Simulation summary

At the r²SCAN+rVV10 level, the reaction AsH3(g) → AsH2* + H* (dissociative adsorption) at the two atoms of the upper terrace's last dimer (bare Si and bare Si) on clean silicon (001) 2×1 surface with SB steps of the rebonded type (periodic surface cell, 4.73 nm²) (remark: this method missed its lab check on barriers; the steps were kept buckled, though a level form with spins is lower in some methods) shows a transition-state energy relative to the adsorbed state of 0.53 eV, a transition state energy with respect to the isolated reactants of -0.24 eV and an activation energy of the reverse reaction of 2.13 eV.
According to r²SCAN+rVV10, the etch step (*O)3Si(OH) + HF(g) → (*O)3SiF + H2O(g) (HF replacing OH) on α-quartz SiO2(10-10) with 7.6 vicinal silanols per nm² (supercell cross-section 1.31 nm²) (remark: this method missed its lab check on barriers) has an intrinsic activation barrier (referenced to the adsorbed reactants) of 1.21 eV, a barrier height relative to the separated reactants of 0.52 eV and an energy barrier for the back reaction from the adsorbed product complex of 1.35 eV.